Computed values

A15 niobium-tin in Pm-3n
functional: optB88-vdW
density of states within about 0.4 eV of the Fermi level: 1.182 states/eV per atom

Ta2Nb2CN3 in Cm
functional: GGA-PBEsol
lattice constant a: 12.11 Å
lattice constant b: 2.983 Å
lattice constant c: 5.164 Å
β of the conventional cell: 115.2 °